Simulation summary

GaInS₂ (space group #187), +3% strain along the [0001] axis, no transverse cell relaxation / HSE06@PBE / calculated minimum vertical band gap: 1.982 eV
LiAgSiO3 (space group Pm), on the lattice of LiAgCO3 / DFT-PBE (remark: doubtful: the gap is so narrow that the bands may be crossed or inverted) / calculated minimum vertical band gap: 0.241 eV
In₂SSe, ultrathin sheet / DFT-PBE (remark: doubtful) / CBM depth below vacuum: 4.72 eV
Br₆HgK₂Mg (space group #123), 4.5 GPa / DFT-PBE / mean atomic volume: 29.6 Å^3/atom
ZrGe2SiO8 (space group Imm2), at 4 GPa / PET-OMat-S (machine-learned potential) / mean atomic volume: 10.0 Å^3/atom
TaW (space group #10), uniaxially strained by -0.5% along [100] / EAM (force field) / strain energy Es: 0.412 meV/atom / σ (uniaxial, tension positive): -1.564 GPa
CuPt (space group #123), 3 GPa / vdW-DF2 (remark: doubtful) / density of electronic states g(E) within roughly 0.2 eV on either side of the Fermi level: 0.820 states/eV per atom
Al₄As₃Ga₂Sb₃ (space group #8), +0.75% equibiaxial strain in (100) / DFT-PBEsol / electron effective mass m*: 0.06 m0
AlAs₄In₃ (space group #215) / HSE06@PBE / calculated bandgap energy: 0.83 eV
Co₂MnNi (space group #99) / DFT-PBE / calculated bandgap energy: 0.00 eV
LiCoHfO4 (space group Imma) / PBE+U / E_f: -2.64 eV/atom
titanium diselenide, ultrathin sheet / DFT (LDA) / vacuum work function: 5.54 eV